Relaxed structures from a DFT study of the ligand transfer F* + SiCl4 → Cl* + SiFCl3, which hands Cl to a top Ga atom (originally bonded to 3 F and 2 O) on fluorinated β-Ga2O3(010), with 11.6 F per nm²

They can include metastable forms and reference structures, such as a clean host or a free molecule. Learned potentials proposed many of the starting structures, and made any amorphous part.

A slab (Cl4F32Ga48O56Si), relaxed in r2SCAN+rVV10 with the first 48 atoms held:
141
Lattice="11.595 0 0 -2.9132 11.8541 0 0 0 27.5" pbc="T T F"
F 0.421 1.846 6.002
F 6.207 1.847 6.006
F 2.45 10.017 6.001
F 8.243 10.016 6
F 1.438 5.93 6.186
F 7.235 5.929 6.186
F 4.337 5.929 6.371
F 10.134 5.93 6.371
Ga 0.072 5.023 7.224
Ga 5.868 5.022 7.224
Ga 2.802 6.839 7.224
Ga 8.6 6.838 7.224
F 1.545 0.019 7.572
F 7.342 0.02 7.572
Ga 1.18 1.976 7.566
Ga 6.975 1.976 7.567
O 1.456 3.825 7.609
F 4.438 3.794 7.647
O 7.253 3.825 7.608
F 10.237 3.793 7.646
O 1.418 8.035 7.608
O 7.216 8.034 7.609
F -1.565 8.067 7.646
F 4.232 8.066 7.645
Ga 1.692 9.885 7.566
Ga 7.489 9.884 7.566
F 1.327 11.842 7.574
F 7.126 11.844 7.573
O 0.003 5.939 8.832
O 2.871 5.923 8.832
O 5.801 5.938 8.832
O 8.669 5.922 8.832
O 2.711 2.022 8.922
O 8.508 2.022 8.923
Ga 2.882 4.02 8.894
Ga 8.68 4.019 8.893
Ga -0.009 7.841 8.893
Ga 5.79 7.84 8.894
O 0.161 9.838 8.921
O 5.959 9.839 8.92
Ga 4.268 1.071 9.055
Ga 10.066 1.071 9.054
O 0.104 1.823 9.086
O 5.9 1.823 9.087
O 2.77 10.037 9.085
O 8.567 10.038 9.085
Ga -1.396 10.79 9.053
Ga 4.402 10.79 9.053
Ga -0.036 4.848 10.32
Ga 5.764 4.848 10.322
Ga 2.91 7.012 10.323
Ga 8.706 7.014 10.317
O 4.157 3.97 10.375
O 9.955 3.966 10.376
O -1.284 7.894 10.372
O 4.515 7.893 10.375
O 1.538 3.848 10.468
O 7.335 3.844 10.473
O 1.337 8.014 10.47
O 7.133 8.015 10.467
O 4.264 0.065 10.594
O 10.063 0.066 10.595
Ga 1.34 1.857 10.559
Ga 7.14 1.854 10.565
Ga 1.532 10.008 10.561
Ga 7.326 10.008 10.56
O -1.389 11.802 10.582
O 4.408 11.796 10.591
Ga 2.98 4.078 11.889
Ga 8.784 4.071 11.894
O 0.057 5.87 11.861
O 5.86 5.87 11.862
O 2.804 5.991 11.864
O 8.61 5.985 11.852
Ga -0.107 7.786 11.887
Ga 5.69 7.786 11.892
O 2.791 2.084 11.988
O 8.589 2.082 11.993
O 0.088 9.777 11.982
O 5.88 9.783 11.988
Ga 4.364 1.079 12.146
O 5.976 1.942 12.086
O 0.165 1.967 12.073
O 2.699 9.914 12.081
O 8.5 9.903 12.073
Ga -1.485 10.776 12.119
Ga 4.308 10.784 12.142
Ga 10.159 1.074 12.151
O 4.213 4.116 13.367
O 10.003 4.12 13.395
Ga 0.046 4.856 13.391
Ga 5.845 4.862 13.395
Ga 2.812 6.995 13.402
Ga 8.615 7.014 13.371
O 4.445 7.74 13.368
O -1.344 7.754 13.36
Ga 1.441 1.912 13.544
O 1.611 3.92 13.517
O 7.398 3.909 13.532
O 7.049 7.944 13.5
O 1.262 7.951 13.532
O 1.468 0.007 13.604
Ga 7.248 1.898 13.574
Ga 1.432 9.956 13.566
Ga 7.236 9.956 13.558
O 4.32 0.007 13.655
O 10.132 0.008 13.658
O 4.354 11.848 13.656
F -0.088 2.146 14.787
F 5.673 2.116 14.778
F 3 9.735 14.78
F 8.791 9.668 14.778
O 0.01 9.752 14.849
O 2.831 2.13 14.86
O 8.666 2.115 14.859
Ga 3.132 3.969 14.884
Ga 8.877 3.974 14.886
F 0.079 5.945 14.868
F 2.768 5.917 14.895
F 5.888 5.938 14.885
F 8.563 5.952 14.853
Ga -0.266 7.906 14.878
Ga 5.535 7.879 14.877
O 5.84 9.716 14.856
Ga -1.399 10.926 15.205
Ga 4.181 0.936 15.258
Ga 10.079 0.946 15.288
Ga 4.492 10.913 15.253
F -2.877 11.799 16.053
F 2.775 0.021 16.276
F 5.876 11.81 16.281
F 3.984 4.083 16.408
F 4.749 7.773 16.435
F 9.405 4.23 16.535
F -0.959 7.752 16.473
Cl 5.787 0.002 16.693
F 10.387 1.891 17.203
Cl 0.824 4.087 17.264
Si -0.268 2.706 18.233
Cl 0.939 1.316 19.036
Cl 10.122 3.522 19.6

A slab (Cl4F32Ga48O56Si), relaxed in r2SCAN+rVV10 with the first 48 atoms held:
141
Lattice="11.595 0 0 -2.9132 11.8541 0 0 0 27.5" pbc="T T F"
F 0.421 1.846 6.002
F 6.207 1.847 6.006
F 2.45 10.017 6.001
F 8.243 10.016 6
F 1.438 5.93 6.186
F 7.235 5.929 6.186
F 4.337 5.929 6.371
F 10.134 5.93 6.371
Ga 0.072 5.023 7.224
Ga 5.868 5.022 7.224
Ga 2.802 6.839 7.224
Ga 8.6 6.838 7.224
F 1.545 0.019 7.572
F 7.342 0.02 7.572
Ga 1.18 1.976 7.566
Ga 6.975 1.976 7.567
O 1.456 3.825 7.609
F 4.438 3.794 7.647
O 7.253 3.825 7.608
F 10.237 3.793 7.646
O 1.418 8.035 7.608
O 7.216 8.034 7.609
F -1.565 8.067 7.646
F 4.232 8.066 7.645
Ga 1.692 9.885 7.566
Ga 7.489 9.884 7.566
F 1.327 11.842 7.574
F 7.126 11.844 7.573
O 0.003 5.939 8.832
O 2.871 5.923 8.832
O 5.801 5.938 8.832
O 8.669 5.922 8.832
O 2.711 2.022 8.922
O 8.508 2.022 8.923
Ga 2.882 4.02 8.894
Ga 8.68 4.019 8.893
Ga -0.009 7.841 8.893
Ga 5.79 7.84 8.894
O 0.161 9.838 8.921
O 5.959 9.839 8.92
Ga 4.268 1.071 9.055
Ga 10.066 1.071 9.054
O 0.104 1.823 9.086
O 5.9 1.823 9.087
O 2.77 10.037 9.085
O 8.567 10.038 9.085
Ga -1.396 10.79 9.053
Ga 4.402 10.79 9.053
Ga -0.032 4.848 10.319
Ga 5.761 4.851 10.324
Ga 2.907 7.011 10.321
Ga 8.704 7.012 10.32
O 4.156 3.97 10.379
O 9.956 3.97 10.373
O -1.286 7.892 10.371
O 4.513 7.89 10.373
O 1.538 3.845 10.472
O 7.336 3.852 10.469
O 1.334 8.012 10.469
O 7.133 8.014 10.47
O 4.267 0.06 10.587
O 10.06 0.061 10.587
Ga 1.346 1.852 10.562
Ga 7.139 1.859 10.559
Ga 1.531 10.003 10.562
Ga 7.334 10.005 10.564
O -1.392 11.792 10.599
O 4.404 11.8 10.587
Ga 2.986 4.07 11.902
Ga 8.783 4.082 11.888
O 0.064 5.871 11.859
O 5.86 5.874 11.866
O 2.809 5.985 11.859
O 8.603 5.993 11.863
Ga -0.116 7.785 11.886
Ga 5.685 7.788 11.89
O 2.793 2.078 11.98
O 8.589 2.09 11.981
O 0.082 9.777 11.987
O 5.88 9.777 11.982
Ga 4.367 1.081 12.128
Ga 10.16 1.083 12.127
O 0.178 1.95 12.082
O 5.968 1.97 12.077
O 2.702 9.894 12.08
O 8.5 9.903 12.086
Ga 4.306 10.777 12.128
Ga -1.488 10.784 12.159
O 4.22 4.127 13.392
O 10.019 4.119 13.364
Ga 0.066 4.847 13.384
Ga 5.856 4.868 13.402
Ga 2.816 6.998 13.388
Ga 8.608 7.004 13.396
O -1.352 7.749 13.366
O 4.445 7.752 13.365
O 1.625 3.907 13.528
O 7.413 3.918 13.531
O 1.26 7.948 13.523
O 7.052 7.955 13.532
O 7.256 0.015 13.615
O 10.111 0.002 13.618
Ga 1.447 1.895 13.567
Ga 7.251 1.917 13.551
Ga 1.421 9.949 13.561
Ga 7.224 9.955 13.564
O 1.424 11.848 13.618
O -1.457 11.844 13.674
O 2.887 2.106 14.813
F 5.704 2.145 14.802
O 8.669 2.119 14.843
F -0.115 2.172 14.785
F 2.981 9.722 14.812
F 8.757 9.726 14.82
O 5.794 9.756 14.848
Ga 3.14 3.955 14.911
Ga 8.942 3.967 14.881
F 0.105 5.929 14.861
F 2.78 5.932 14.876
F 8.582 5.925 14.88
F 5.894 5.956 14.882
Ga -0.252 7.889 14.864
Ga 5.518 7.912 14.882
O 0.002 9.738 14.85
Ga 4.277 0.923 15.218
Ga 10.051 0.927 15.223
Ga 4.412 10.958 15.224
Ga -1.392 10.92 15.305
F 5.811 0.01 16.084
F 11.533 0.061 16.081
F 2.957 0.03 16.267
F 8.673 0.014 16.265
F -0.992 7.649 16.437
F 9.661 4.102 16.466
F 4.763 7.77 16.453
Cl 3.925 4.082 16.898
F -1.533 10.083 17.246
Cl 1.241 9.201 17.937
Si -0.622 9.662 18.525
Cl -1.565 8.168 19.453
Cl -0.596 11.318 19.665
